Simulation summary

We ran PBEsol on the (11-20) surface plane of Ag2CSc2 (space group R-3m, rhombohedral) (9.7 Å film) and found that its surface energy is 1.39 J m-2. We ran HSE06 on the (111) surface plane of Ir3W (space group Pm-3m, cubic) (8.9 Å film) (remark: doubtful: it includes the strain energy of another functional's geometry) and found that its surface energy is 2.57 J m-2. When the (100) surface plane of KMnSb (space group P4/nmm, tetragonal) (6.8 Å film) is calculated with PBEsol (remark: not the ground state), the surface energy is 0.36 J m-2. When the (100) surface plane of CuNb2Si2 (space group Immm, orthorhombic) (7.3 Å film) is calculated with HSE06 (remark: doubtful: it includes the strain energy of another functional's geometry), the surface energy is 2.52 J m-2. We ran r2SCAN+SOC on the (110) surface plane of InLa2Zn (space group P4/mmm, tetragonal) (8.0 Å film) and found that its surface energy is 0.85 J m-2. When the (100) surface plane of Al2AuZr2 (space group P4/mbm, tetragonal) (9.8 Å film) is calculated with PET-OMat-S (machine-learned potential), the surface energy is 1.70 J m-2. When the (010) surface of Sr2CdTeO6 (space group C2/m) (11.5 Å film) is calculated with PBEsol, the surface energy is 0.97 J m-2. When the (100) surface plane of Ba2HfS2Se2 (space group I4/mmm, tetragonal) (12.3 Å film) is calculated with PBEsol, the surface energy is 0.56 J m-2. When the (100) surface plane of Au2CaIn2 (space group I4/mmm, tetragonal) (4.3 Å film) is calculated with PBEsol, the surface energy is 0.80 J m-2. When the (100) surface plane of FePt4 (space group I4/m, tetragonal) (9.2 Å film) is calculated with PET-OMat-S (machine-learned potential), the surface energy is 2.46 J m-2. We ran SCAN+rVV10 on the (110) surface plane of AuMoZr2 (space group P4/mmm, tetragonal) (9.6 Å film) (remark: doubtful: it includes the strain energy of another functional's geometry) and found that its surface energy is 2.09 J m-2. When the (110) surface plane of FePtTi2 (space group P4/mmm, tetragonal) (4.0 Å film) is calculated with mBEEF (remark: doubtful: it includes the strain energy of another functional's geometry), the surface energy is 2.12 J m-2. When the (110) surface of Ti5Ru3 (space group P4/mmm) (10.8 Å film) is calculated with SOGGA (remark: doubtful: it includes the strain energy of another functional's geometry), the surface energy is 2.58 J m-2. When the (010) surface plane of Al4AsGaP4 (space group Cm, monoclinic) (3.9 Å film) is calculated with PBEsol+D3 (remark: doubtful: it includes the strain energy of another functional's geometry), the surface energy is 0.90 J m-2. We ran HSE06 on the (10-10) surface plane of CoPt2 (space group P-62m, hexagonal) (12.6 Å film) (remark: doubtful: it includes the strain energy of another functional's geometry) and found that its surface energy is 1.15 J m-2. We ran r2SCAN on the (11-20) surface plane of BaIr (space group R-3m, rhombohedral) (6.5 Å film) and found that its surface energy is 0.70 J m-2. When the (010) surface plane of La3Ni2Si3 (space group Cmcm, orthorhombic) (10.9 Å film) is calculated with PBEsol, the surface energy is 0.94 J m-2. We ran r2SCAN on the (110) surface plane of Cu2NiZn3 (space group P4/mmm, tetragonal) (3.7 Å film) and found that its surface energy is 1.50 J m-2. When the (010) surface plane of HfPd4Pt3 (space group Immm, orthorhombic) (4.0 Å film) is calculated with SevenNet-l3i5 (machine-learned potential), the surface energy is 1.69 J m-2. When the (010) surface plane of Cd3S3TeZn (space group Cm, monoclinic) (4.1 Å film) is calculated with PET-MAD-S 1.6 (machine-learned potential), the surface energy is 0.27 J m-2. We ran r2SCAN+SOC on the (100) surface plane of AuI7Pb2 (space group P-1, triclinic) (12.9 Å film) (remark: doubtful: it includes the strain energy of another functional's geometry) and found that its surface energy is 0.09 J m-2. We ran PBEsol on the (100) surface of Sc4SiSe3 (space group I4/mmm) (8.1 Å film) and found that its surface energy is 0.66 J m-2. We ran PBEsol on the (101) surface of CrCo5Ga4 (space group P4/mmm) (8.3 Å film) and found that its surface energy is 2.66 J m-2. When the (110) surface plane of MnMoV2 (space group F-43m, cubic) (8.3 Å film) is calculated with N12 (remark: doubtful: it includes the strain energy of another functional's geometry), the surface energy is 3.09 J m-2.